Calculated properties

the reaction Si3H8* → SiH3SiHSiH3* + H* on Ni/Si-terminated NiSi(111) precovered with 1.9 dmap per nm², 1.54 nm² cell, dmap: 1-dimethylamino-2-propoxide
functional: rev-vdW-DF2
remark: not checked against measurements; an adsorbed state may be short-lived; it may split as it lands; the layer rearranges into a lower form than its reference; the layer has a lower arrangement that the search missed
reaction energy (each species adsorbed separately): -0.97 eV

reaction HfCpCl2* → HfCl2* + (Cp)* on Si-terminated HfSi(210) (axes b < c < a)
functional: r²SCAN+rVV10//rev-vdW-DF2
remark: this method puts whole depositions too far uphill
reaction energy (each species adsorbed separately): 1.03 eV

pristine GaAs(110), etch step (*As)2(*AsCl)GaCl → the surface without it + GaCl(g) (GaCl leaving; once the site has reacted with 1 Cl2), in-plane cell area of 1.35 nm²
functional: HSE06-D3(BJ)//r²SCAN+rVV10
remark: not checked against measurements; it's only for a move to another site
reaction energy (to the adsorbed products, before desorption): 1.68 eV

the reaction AlCl2* → AlCl* + Cl* on Al/Ru-terminated RuAl(110)
functional: rev-vdW-DF2
remark: this method puts whole depositions too far uphill
reaction energy (each species adsorbed separately): -0.18 eV

the reaction CH3CH2I* → C2H5* + I* on Ru(0001) precovered with 0.6 cymene per nm², 1.59 nm² cell, cymene: p-cymene
functional: r²SCAN+rVV10//rev-vdW-DF2
remark: not checked against measurements
reaction energy (each species adsorbed separately): -1.73 eV

loss of one I atom from adsorbed SiIN(CH3)2 to the Si/Ti-terminated Ti5Si3(0001) surface, leaving SiN(CH3)2* and I*
functional: rev-vdW-DF2
remark: not checked against measurements; the program warned about an electronic state
reaction energy (each species adsorbed separately): -0.97 eV

SiF2CH3* dissociation to SiFCH3* + F* at the (111) surface of platinum
functional: rev-vdW-DF2
remark: not checked against measurements
reaction energy (each species adsorbed separately): 1.49 eV

SiH4* → SiH3* + H* on CoSi(100) (Co/Si-terminated) with 0.6 nm⁻² of preadsorbed 1,4-diisopropyl-1,4-diazabutadiene, 1.56 nm² cell, iPr-dad: 1,4-diisopropyl-1,4-diazabutadiene
functional: r²SCAN+rVV10//rev-vdW-DF2
remark: not checked against measurements; the energy of spin polarization is rev-vdW-DF2's; an adsorbed state may be short-lived; the slab's lower magnetic state isn't used
reaction energy (each species adsorbed separately): -0.67 eV

elementary step Rh(C2H4)* + * → Rh* + C2H4* on Rh(100)
functional: rev-vdW-DF2
remark: this method puts whole depositions too far uphill
reaction energy (each species adsorbed separately): 0.10 eV

α-cristobalite SiO2(101) with a single-silanol density of 4.9 nm⁻², reaction In-O-H* + SiH3(NiPr2) → In-O-SiH3* + HNiPr2 (next cycle's ligand exchange; following O-H* + InMe3 → O-InMe2* + CH4 and then O-InMe2* + H2O → O-InMe(OH)* + CH4 and then O-InMe(OH)* + H2O → O-In(OH)2* + CH4; the grafted In is bonded to one O and one OH of the surface), simulation cell of area 1.63 nm²
functional: HSE06-D3(BJ)//r²SCAN+rVV10
remark: not checked against measurements; other bonds change too; the starting surface has a lower form
reaction energy (from the separated reactants to the separated products): -0.69 eV
reaction energy (from the separated reactants to the adsorbed products, before desorption): -2.03 eV
desorption energy of the gaseous product: 1.34 eV

adsorbed AlClI → adsorbed AlI + adsorbed Cl on η2-CuAl(001) with Al/Cu termination, lattice axes labelled so that b < c < a
functional: r²SCAN+rVV10//rev-vdW-DF2
remark: this method puts whole depositions too far uphill
reaction energy (each species adsorbed separately): 0.11 eV

adsorbate-free m-WO3(001), etch step *OH + *OH → *O + H2O(g) (H2O forming from OH and a neighbouring OH; once the site has reacted with 2 HCl), cell area 1.08 nm²
functional: r²SCAN+rVV10
remark: not checked against measurements; other bonds change too; the initial surface may have a lower form
reaction energy (to the separated products, at the best site found): 0.67 eV